Simulation summary

Crystal  Symmetry  Case  Method  Thermopower at 300 K for electron doping of 10¹⁸ cm⁻³ (scattering rate ∝ DOS) [uV/K]  Seebeck coefficient at 300 K and a hole concentration of 10¹⁸ cm⁻³ with a scattering rate proportional to the density of states [uV/K]
SbAsTe₃  P-3m1  temperature: 300, doping: 18  scattering in proportion to the density of states in r²SCAN  -374  303
Na₄CuAgSb₂  C2/m  temperature: 300, doping: 18  scattering in proportion to the density of states in r²SCAN with spin-orbit coupling  -319  354